W2ZrO8 (#31), zirconium-site lanthanum (LaZr), site fraction 1/4 by BLYP -> net spin moment of the cell 1 μB, largest spin moment on one atom 0.206 μB
(110)-oriented InAu5Y4 surface (#123), d_slab = 5.0 Å by HSE03 -> calculated band gap 0.00 eV
(100)-oriented Ga5Co2Sr surface (#71), d_slab = 4.0 Å by r²SCAN+rVV10 -> density of states within about 0.2 eV of the Fermi level 0.490 states/eV per atom
AlGa2InP3N (#8) by DFT-r2SCAN -> energy of formation -0.42 eV/atom
Ca2BiSbO6 (R3) by DFT-PBEsol -> calculated widest gap near the Fermi level 2.434 eV, calculated gap between filled and empty levels 2.434 eV
(100)-oriented TlKS surface (#11), d_slab = 5.6 Å by r²SCAN+SOC -> calculated band gap 1.90 eV
Rh3Ru (#139) by PET-OMAD-S (machine-learned potential) (remark: without LO-TO splitting) -> top optical phonon 228 cm-1
ordered Ba0.5Sr0.5AgTeF (#99), fluorine-site chlorine (ClF), site fraction 1/8 by BEEF-vdW (remark: doubtful: it includes the strain energy of another functional's geometry) -> substitution energy 2.54 eV
CuAu-ordered CuInS2 (P-4m2), Si substituting for In, 1 in 8 by DFT-HSE06 (remark: doubtful: it includes the strain energy of another functional's geometry) -> substitution energy 1.67 eV
Ti3Hf4C3N4 (#160) by PET-OMat-S (machine-learned potential) -> energy of formation -1.44 eV/atom
Ag3SbS2Se2 (C2), Te substituting for S, 1 in 8 by PET-MAD-S 1.6+D3(BJ) (machine-learned potential) -> substitution energy 0.54 eV
BiNiLa (#216) by r²SCAN+rVV10 -> mean electron mass 0.52 m_e
stannite Cu2MnSnSe4 (I-42m) by DFT-HSE06 -> largest spin moment on one atom 4.510 μB
(11-20)-oriented Ni5Pd surface (#187), d_slab = 7.6 Å by N12 -> density of states within about 0.2 eV of the Fermi level 1.659 states/eV per atom, spin polarisation near the Fermi level -77.36 %, largest spin moment on one atom 0.751 μB
TiFe4Si3 (#123), silicon-site germanium (GeSi) (site 3 of 3), site fraction 1/12 by SCAN0 -> calculated widest gap near the Fermi level 2.223 eV, calculated gap between filled and empty levels 2.223 eV
Hf2NbC3 (I4/mmm), (001) surface, 20.4 Å film by DFT-HSE06 (remark: doubtful: it includes the strain energy of another functional's geometry) -> surface energy 1.82 J/m2
(11-20)-oriented ordered ScSe0.5S0.5 surface (#194), d_slab = 7.3 Å by DFT-r2SCAN -> work function 3.10 eV
AgPdLa2Ge2 (#187) by HISS -> density of states within about 0.2 eV of the Fermi level 0.317 states/eV per atom
(100)-oriented ordered Sc0.2In0.6Al0.2N surface (#44), d_slab = 3.4 Å by MACE-MPA-0 (machine-learned potential) -> surface energy 0.93 J/m2
Co6Fe5Mn (#12) by DFT-PBEsol -> lattice constant a 6.875 Å, lattice constant b 11.91 Å, lattice constant c 3.969 Å
(100)-oriented ordered Cd0.2Zn0.8S0.2Se0.8 surface (#119), d_slab = 6.0 Å by DFT-HSE06 -> mean distance to the nearest neighbour 2.413 Å, distance between the film's outermost nuclei 4.534 Å, shortest distance between two atoms 2.308 Å
(100)-oriented Zn4AgNi surface (#12), d_slab = 8.6 Å by DFT-PBEsol -> surface energy 1.05 J/m2
(101)-oriented Rb2TeBr6 surface (#87), d_slab = 18.6 Å by rSCAN (remark: doubtful: it includes the strain energy of another functional's geometry) -> surface energy 0.06 J/m2
Ga2Os2LaC (#123) by DFT-r2SCAN -> volume 16.2 Å³/atom